Calculated properties

compound	space group	system	theory	remark	highest Γ-point phonon frequency [cm^-1]
omega-phase titanium	-	+0.5% [11-20] uniaxial strain	spline MEAM (force field)	without LO-TO splitting	212
magnesium aluminum titanium oxide (MgAl₂TiO₆)	P4/mmm	-	rigid-ion Morse (force field)	without LO-TO splitting	872
Cs4Au6S5	P31m	+0.5% uniaxial strain along [0001]	DFT (r2SCAN)	without LO-TO splitting	350
HfSiC₂	R3m	-	PET-OMat-S (machine-learned potential)	without LO-TO splitting	763
In₄As₃P	P-43m	-	GFN1-xTB (tight binding)	without LO-TO splitting	320
AlB2-type NbB2	P6/mmm	-	DFT-PBEsol	without LO-TO splitting	811
strontium calcium fluoride (SrCa₃F₈)	Pm-3m	-	DFT-PBEsol	without LO-TO splitting	393
Sn₅SeTe₄	I4/mmm	-	PET-OMAD-S (machine-learned potential)	without LO-TO splitting	121
cadmium antimonide (Cd₇Sb)	P4/mmm	-	DFT-PBEsol	without LO-TO splitting	119
NbNBr	Pmn2₁	-	SevenNet-0 (machine-learned potential)	without LO-TO splitting	560
TaOS	Cmmm	-	vdW-DF-C09	without LO-TO splitting	637
calcium chloride (CaCl₂)	Fm-3m	-	PW91	without LO-TO splitting	187